Simulation summary

Q: What does r2SCAN+rVV10 give for Tl(0001) deposited on B-terminated AlB2(0001) (aluminium diboride type)?
A: The ideal work of separation is 1.45 J/m2, the W_ad (capped at 2γ_metal) is 0.94 J/m2, the angle of contact is 0 deg and the interfacial distance is 2.54 Å.

Q: What does r2SCAN give for Si(111) covered by Hf5Si3, with Ge segregated at the interface?
A: The areal energy density of the interface is 1.08 J/m2.